ωB97X-D3(BJ) run on product complex in the TiI₃ + SiCl₃I abstraction channel of the gas-phase TiI₄ + SiCl₃ reaction, doublet finished: entropy minus the summed entropies of the isolated reactants, all at 1 bar and 298 K = -151.2 J/(mol K), total Hirshfeld charge of the reactant 1 fragment = -0.16 e, spin density summed over the first reactant's atoms = 0.99
ωB97X-D3(BJ) run on gas-phase complex formed between RhCl(CO)₂ and (CH₃)₃CNH₂ before protolysis releases HCl and leaves Rh((CH₃)₃CNH)(CO)₂, singlet finished: entropy minus the summed entropies of the isolated reactants, all at 1 bar and 298 K = -184.0 J/(mol K), total Hirshfeld charge of the reactant 1 fragment = -0.24 e
ωB97X-D3(BJ) run on reactant complex of the gas-phase reaction Ru(dmpd)2 + Si(OH)4 → Ru(OSi(OH)3)(dmpd) + Hdmpd, singlet; second reactant: a molecular model of a silanol, in a model with no Si-H; surface modeled: silica; Hdmpd: 2,4-dimethyl-1,3-pentadiene, dmpd: 2,4-dimethylpentadienyl finished: entropy minus the summed entropies of the isolated reactants, all at 1 bar and 298 K = -166.3 J/(mol K), total Hirshfeld charge of the reactant 1 fragment = 0.05 e
ωB97X-D3(BJ) (ωB97X-V for some structures) run on the reactant complex of the gas-phase oxidative addition Ru(C6H6) + CH3OH → RuH(C6H6)(CH3O), triplet finished: entropy minus the summed entropies of the isolated reactants, all at 1 bar and 298 K = -128.8 J/(mol K)
ωB97X-D3(BJ) run on the product complex of the gas-phase ligand exchange Cu(iPr-amd) + AlCl3 → CuCl + Al(iPr-amd)Cl2, singlet; iPr-amd: N,N'-diisopropylacetamidinate finished: entropy minus the summed entropies of the isolated reactants, all at 1 bar and 298 K = -185.7 J/(mol K), length of the extra copper-chlorine bond connecting the two reaction partners = 2.21 angstrom, Mayer bond order of the additional Cu–Cl bond between the two reactants = 0.57, length of the extra carbon-aluminum bond connecting the two reaction partners = 2.29 angstrom, Mayer bond order of the additional C–Al bond between the two reactants = 0.15, total Hirshfeld charge of the reactant 1 fragment = 0.36 e
ωB97X-D3(BJ) run on initial complex of RhCl(PF₃)₂ with BH₃ on the gas-phase ligand-exchange pathway to RhH(PF₃)₂ + BH₂Cl, singlet finished: entropy minus the summed entropies of the isolated reactants, all at 1 bar and 298 K = -147.6 J/(mol K), length of the extra rhodium-boron bond connecting the two reaction partners = 2.09 angstrom, Mayer bond order of the additional Rh–B bond between the two reactants = 0.76, total Hirshfeld charge of the reactant 1 fragment = 0.12 e
ωB97X-D3(BJ) run on reactant complex of the gas-phase ligand exchange Si(CH3)3(N(CH3)2) + Al(CH3)3 → Si(CH3)4 + Al(N(CH3)2)(CH3)2, singlet finished: entropy minus the summed entropies of the isolated reactants, all at 1 bar and 298 K = -214.5 J/(mol K), total Hirshfeld charge of the reactant 1 fragment = 0.33 e
ωB97X-D3(BJ) run on intermediate of the gas-phase ligand exchange Cu(Me-amd) + AlH3 → CuH + AlH2(Me-amd), singlet, with both the old and the new bonds; Me-amd: N,N'-dimethylacetamidinate finished: entropy minus the summed entropies of the isolated reactants, all at 1 bar and 298 K = -170.6 J/(mol K), length of the extra copper-aluminum bond connecting the two reaction partners = 2.44 angstrom, Mayer bond order of the additional Cu–Al bond between the two reactants = 0.43, total Hirshfeld charge of the reactant 1 fragment = 0.26 e
ωB97X-D3(BJ) run on entrance-channel complex of the gas-phase RhCl(CO)₂ + H₂O → RhH(OH)Cl(CO)₂ oxidative addition, singlet finished: entropy minus the summed entropies of the isolated reactants, all at 1 bar and 298 K = -144.1 J/(mol K), total Hirshfeld charge of the reactant 1 fragment = -0.15 e
ωB97X-D3(BJ) run on reactant complex of the gas-phase reaction Al(CH3CH(CH3)O)(CH3)2 + SiF(OH)(OSiH3)2 → Al(OSiF(OSiH3)2)(CH3)2 + CH3CH(CH3)OH, singlet; second reactant: a molecular model of a silanol beside a fluoride; surface modeled: silica finished: entropy minus the summed entropies of the isolated reactants, all at 1 bar and 298 K = -247.0 J/(mol K), length of the extra aluminum-oxygen bond connecting the two reaction partners = 2.01 angstrom, Mayer bond order of the additional Al–O bond between the two reactants = 0.40, total Hirshfeld charge of the reactant 1 fragment = -0.08 e
ωB97X-D3(BJ) run on product complex in the MoOCl₂ + CH₃Cl abstraction channel of the gas-phase MoOCl₃ + CH₃ reaction, triplet finished: entropy minus the summed entropies of the isolated reactants, all at 1 bar and 298 K = -133.7 J/(mol K), total Hirshfeld charge of the reactant 1 fragment = -0.17 e, spin density summed over the first reactant's atoms = 1.99
ωB97X-D3(BJ) run on initial complex of SiH₂Cl₂ with AlH₃ on the gas-phase ligand-exchange pathway to SiH₃Cl + AlH₂Cl, singlet finished: entropy minus the summed entropies of the isolated reactants, all at 1 bar and 298 K = -130.2 J/(mol K), total Hirshfeld charge of the reactant 1 fragment = 0.17 e
ωB97X-D3(BJ) run on intermediate of the gas-phase oxidative addition Ru(C2H5)Cp(CO) + CH4 → RuH(C2H5)(CH3)Cp(CO), singlet, with both the old and the new bonds finished: entropy minus the summed entropies of the isolated reactants, all at 1 bar and 298 K = -118.2 J/(mol K), total Hirshfeld charge of the reactant 1 fragment = -0.05 e
ωB97X-D3(BJ) run on reactant complex of the gas-phase insertion Si(CH3)3(N(CH3)2) + SiF2 → CH3N(CH3)Si(CH3)2SiF2CH3, singlet finished: entropy minus the summed entropies of the isolated reactants, all at 1 bar and 298 K = -190.1 J/(mol K), length of the extra nitrogen-silicon bond connecting the two reaction partners = 2.08 angstrom, Mayer bond order of the additional N–Si bond between the two reactants = 0.51, total Hirshfeld charge of the reactant 1 fragment = 0.31 e
ωB97X-D3(BJ) run on product-side complex on the gas-phase pathway from SiCl₃(CH₂CH₂CH₃) + Si(OH)(OSiH₃)₃ to SiCl₂(OH)(CH₂CH₂CH₃) + SiCl(OSiH₃)₃, singlet; second reactant: a molecular model of a lone silanol; surface modeled: silica finished: entropy minus the summed entropies of the isolated reactants, all at 1 bar and 298 K = -205.2 J/(mol K), total Hirshfeld charge of the reactant 1 fragment = 0.10 e
ωB97X-D3(BJ) run on product complex of the vapor-phase ligand redistribution MoO₂Cl₂ + Zn(C₂H₅)₂ → MoO₂(C₂H₅)Cl + Zn(C₂H₅)Cl, singlet finished: entropy minus the summed entropies of the isolated reactants, all at 1 bar and 298 K = -172.7 J/(mol K), length of the extra oxygen-zinc bond connecting the two reaction partners = 2.11 angstrom, Mayer bond order of the additional O–Zn bond between the two reactants = 0.28, total Hirshfeld charge of the reactant 1 fragment = -0.25 e
ωB97X-D3(BJ) run on WOCl₄···H₂O₂ precursor complex on the gas-phase protolysis pathway to WO(OOH)Cl₃ + HCl, singlet finished: entropy minus the summed entropies of the isolated reactants, all at 1 bar and 298 K = -150.7 J/(mol K), total Hirshfeld charge of the reactant 1 fragment = -0.11 e
ωB97X-D3(BJ) run on initial complex of MoO₂Cl₂ with Al(C₂H₅)₃ on the gas-phase ligand-exchange pathway to MoO₂(C₂H₅)Cl + Al(C₂H₅)₂Cl, singlet finished: entropy minus the summed entropies of the isolated reactants, all at 1 bar and 298 K = -177.5 J/(mol K), length of the extra oxygen-aluminum bond connecting the two reaction partners = 2.06 angstrom, Mayer bond order of the additional O–Al bond between the two reactants = 0.31, total Hirshfeld charge of the reactant 1 fragment = 0.23 e
ωB97X-D3(BJ) (ωB97X-V for some structures) run on initial complex of MoOF₄ with AlH(CH₃)₂ on the gas-phase ligand-exchange pathway to MoH(O)F₃ + Al(CH₃)₂F, singlet finished: entropy minus the summed entropies of the isolated reactants, all at 1 bar and 298 K = -169.7 J/(mol K)
ωB97X-D3(BJ) run on product complex of the gas-phase protolysis Ir(Me-amd)(CO)2 + N2H4 → Ir(NH2NH)(CO)2 + HMe-amd, singlet; HMe-amd: N,N'-dimethylacetamidine, Me-amd: N,N'-dimethylacetamidinate finished: entropy minus the summed entropies of the isolated reactants, all at 1 bar and 298 K = -182.6 J/(mol K), total Hirshfeld charge of the reactant 1 fragment = 0.10 e
ωB97X-D3(BJ) run on product-side complex on the gas-phase pathway from MoCl₅ + Si(OSiH₃)₃ to MoCl₄ + SiCl(OSiH₃)₃, triplet; second reactant: a molecular model of an E′ centre, which is a threefold Si with an unpaired electron; surface modeled: silica finished: entropy minus the summed entropies of the isolated reactants, all at 1 bar and 298 K = -209.4 J/(mol K), total Hirshfeld charge of the reactant 1 fragment = -0.11 e, spin density summed over the first reactant's atoms = 1.99
ωB97X-D3(BJ) run on the reactant complex of the gas-phase oxidative addition Ir(EtCp) + H2O → IrH(EtCp)(OH), triplet finished: entropy minus the summed entropies of the isolated reactants, all at 1 bar and 298 K = -139.7 J/(mol K), total Hirshfeld charge of the reactant 1 fragment = -0.23 e, spin density summed over the first reactant's atoms = 1.93
ωB97X-D3(BJ) run on product complex in the ZrF₃ + SiH₃F abstraction channel of the gas-phase ZrF₄ + SiH₃ reaction, doublet finished: entropy minus the summed entropies of the isolated reactants, all at 1 bar and 298 K = -117.4 J/(mol K), total Hirshfeld charge of the reactant 1 fragment = -0.27 e, spin density summed over the first reactant's atoms = 0.99
ωB97X-D3(BJ) run on the reactant complex of the gas-phase oxidative addition Rh(acac) + CH3OH → RhH(CH3O)(acac), triplet; acac: acetylacetonate (remark: a ground state's spin is unsure) finished: entropy minus the summed entropies of the isolated reactants, all at 1 bar and 298 K = -145.0 J/(mol K)